compound, symmetry, functional, result
C₄H₄N₄O₂, No. 56, r2SCAN+rVV10 shifted to the HSE06 gap, zero-frequency electronic refractive index 1.87; clamped-ion dielectric permittivity ε(∞) 3.49; refractive index at 589 nm 1.98; optical birefringence (λ → ∞) 0.560; birefringence at a wavelength of 589 nm 0.737; direct absorption onset at α = 1 μm⁻¹ 3.48 eV
1T-Gd₂CCl₂, No. 164, r2SCAN+rVV10 shifted to the HSE06 gap, zero-frequency electronic refractive index 2.63; clamped-ion dielectric permittivity ε(∞) 6.91; refractive index at 589 nm 2.42; optical birefringence (λ → ∞) 0.366; birefringence at a wavelength of 589 nm 0.249; direct absorption onset at α = 1 μm⁻¹ 1.47 eV
CrSbO4, P21/c, r2SCAN+U shifted to the HSE06 gap, zero-frequency electronic refractive index 2.05; clamped-ion dielectric permittivity ε(∞) 4.21; refractive index at 589 nm 2.10; optical birefringence (λ → ∞) 0.143; birefringence at a wavelength of 589 nm 0.151; constringence 31
Cu2InAlSe2S2, P1, r2SCAN shifted to the HSE06 gap, zero-frequency electronic refractive index 2.61; clamped-ion dielectric permittivity ε(∞) 6.81; refractive index at 589 nm 2.90; optical birefringence (λ → ∞) 0.048; birefringence at a wavelength of 589 nm 0.042; direct absorption onset at α = 1 μm⁻¹ 1.80 eV
NpLi₂Se₃, No. 65, r2SCAN shifted to the HSE06 gap, zero-frequency electronic refractive index 2.43; clamped-ion dielectric permittivity ε(∞) 5.91; refractive index at 589 nm 2.76; optical birefringence (λ → ∞) 0.186; birefringence at a wavelength of 589 nm 0.330; direct absorption onset at α = 1 μm⁻¹ 1.97 eV
CdTlRbSe₂, No. 12, r2SCAN+rVV10 shifted to the HSE06 gap, zero-frequency electronic refractive index 2.41; clamped-ion dielectric permittivity ε(∞) 5.82; refractive index at 589 nm 2.66; optical birefringence (λ → ∞) 0.102; birefringence at a wavelength of 589 nm 0.204; direct absorption onset at α = 1 μm⁻¹ 2.45 eV
Cu₃LiRb₄F₁₂, No. 139, r2SCAN shifted to the HSE06 gap, zero-frequency electronic refractive index 2.15; clamped-ion dielectric permittivity ε(∞) 4.63; optical birefringence (λ → ∞) 0.637; birefringence at a wavelength of 589 nm 0.387; direct absorption onset at α = 1 μm⁻¹ 1.65 eV; computed absorption onset energy minus bandgap 0.00 eV
AuKCsH₃, No. 194, r2SCAN shifted to the HSE06 gap, zero-frequency electronic refractive index 1.88; clamped-ion dielectric permittivity ε(∞) 3.54; refractive index at 589 nm 1.97; optical birefringence (λ → ∞) 0.107; birefringence at a wavelength of 589 nm 0.136; constringence 13
K2Zn2CrSe4, C2/m, r2SCAN+rVV10 shifted to the HSE06 gap, zero-frequency electronic refractive index 2.19; clamped-ion dielectric permittivity ε(∞) 4.80; refractive index at 589 nm 2.27; optical birefringence (λ → ∞) 0.084; birefringence at a wavelength of 589 nm 0.103; constringence 19
Al₃O₃N, No. 166, r2SCAN shifted to the HSE06 gap, zero-frequency electronic refractive index 1.80; clamped-ion dielectric permittivity ε(∞) 3.22; refractive index at 589 nm 1.81; optical birefringence (λ → ∞) 0.016; birefringence at a wavelength of 589 nm 0.017; constringence 67
Eu₂Cs₃Cl₉, No. 164, r2SCAN+rVV10 shifted to the HSE06 gap, zero-frequency electronic refractive index 1.74; clamped-ion dielectric permittivity ε(∞) 3.02; refractive index at 589 nm 1.84; optical birefringence (λ → ∞) 0.002; birefringence at a wavelength of 589 nm 0.004; direct absorption onset at α = 1 μm⁻¹ 2.32 eV
K₂MnSO₄F₃, No. 60, r2SCAN+U shifted to the HSE06 gap, zero-frequency electronic refractive index 1.54; clamped-ion dielectric permittivity ε(∞) 2.37; refractive index at 589 nm 1.56; optical birefringence (λ → ∞) 0.041; birefringence at a wavelength of 589 nm 0.047; constringence 43